1. α-Ga$_{4}$GeO$_{8}$ (#12), under 3 GPa: BLYP average electron effective mass 0.23 m0
2. Pb$_{3}$S$_{2}$Se (#139), biaxial ε$_{∥}$ = +0.8%, (001) plane: PBEsol average electron effective mass 0.14 m0
3. cubic perovskite barium metatitanate, biaxial ε$_{∥}$ = +1.5%, (001) plane: r²SCAN average electron effective mass 0.63 m0; vs experimental value: unstrained BaTiO3 (P4mm): electron mass = 6.5 m_e
4. rock salt silver monobromide (#225), biaxial ε$_{∥}$ = +1%, (111) plane: GFN1-xTB (tight binding) average electron effective mass 0.61 m0; vs experimental value: unstrained AgBr (Fm-3m): electron mass = 0.3 m_e (polaron mass, low magnetic field, approximate, cyclotron resonance)
5. h-boron nitride (#194), biaxial ε$_{∥}$ = +2%, (0001) plane: LDA average electron effective mass 0.51 m0
6. AlGaO$_{3}$ (#148), +2.4% axial strain in the [0001] direction: rSCAN average electron effective mass 0.32 m0
7. HgZnS2 (Cm), +1.5% uniaxial strain along [010]: SCAN average electron effective mass 0.10 m0
8. Al$_{4}$NPAs$_{2}$ (#82): PBE+D4 average electron effective mass 0.22 m0
9. GaScO$_{3}$ (#221): PBEsol average electron effective mass 0.66 m0
10. TiZrHf$_{2}$S$_{8}$ (#111), under 7.5 GPa: mBJ (remark: doubtful) average electron effective mass 0.85 m0
11. AlGa$_{4}$InN$_{6}$ (#156): revPBE average electron effective mass 0.17 m0
12. disodium metasilicate (Na$_{2}$SiO$_{3}$) (#36): PBEsol average electron effective mass 0.46 m0
13. TaBiSn$_{2}$O$_{6}$ (#25): rev-vdW-DF2 average electron effective mass 0.60 m0
14. ordered AlP$_{0.5}$As$_{0.5}$ (#160): r2SCAN+rVV10 average electron effective mass 0.32 m0
15. B2 caesium hydride: PBE+D3(BJ) average electron effective mass 0.39 m0
16. PbGeCl$_{4}$ (#166): GLLB-SC average electron effective mass 0.58 m0
17. Cs$_{3}$Cl$_{2}$I (#187): PBE average electron effective mass 0.41 m0
18. ordered Ge$_{0.5}$Si$_{2.5}$N$_{4}$ (#6), biaxial ε$_{∥}$ = -1.5%, (001) plane: PBE average electron effective mass 0.47 m0
19. Zr2N2S (P63/mmc): PBE average electron effective mass 0.43 m0
20. W3S4Se2, sheet, -1.2% biaxial strain in its plane: PBEsol (remark: doubtful) average electron effective mass 0.61 m0
21. scandium sesquitelluride (Sc$_{2}$Te$_{3}$), 2D sheet, uniaxial ε = +2% along the shortest lattice translation: LDA (remark: doubtful) average electron effective mass 0.45 m0
22. Ba3Ti2ZrO9 (Cmmm), -2.4% biaxial strain in the (001) plane, other dimensions held: r²SCAN average electron effective mass 0.66 m0
23. TaSrSbO$_{6}$ (#216): PBEsol average electron effective mass 0.37 m0
24. tetragonal lead(II) titanate (#99): PBEsol (remark: doubtful) average electron effective mass 0.84 m0
25. 15R-carborundum, biaxial ε$_{∥}$ = +1.2%, (0001) plane: revTPSS average electron effective mass 0.33 m0; vs experimental value: unstrained SiC (15R, R3m): electron mass = 1 m_e
26. Cd$_{4}$PbS$_{4}$Se (#119), biaxial ε$_{∥}$ = +1.5%, (100) plane: PBE+D3 average electron effective mass 0.20 m0
27. Ti$_{3}$SrBa$_{2}$O$_{9}$ (#65): PBE average electron effective mass 0.58 m0
28. CdZn5Te6 (C222): PBE average electron effective mass 0.07 m0
29. bismuth(III) iodide (BiI$_{3}$) (#147), ε$_{biax}$ = +3.6% in the (0001) plane, all other strains zero: PBE+D3(BJ) average electron effective mass 0.68 m0
30. SnGaAlCd$_{3}$O$_{8}$ (#8), biaxial ε$_{∥}$ = +2%, (010) plane: SCAN average electron effective mass 0.19 m0
31. ordered Mg$_{0.5}$Zn$_{0.5}$O (#166), +2.4% axial strain in the [0001] direction: PBE+D3 average electron effective mass 0.26 m0
32. ZrSiC$_{2}$ (#156): PBE (remark: doubtful) average electron effective mass 0.79 m0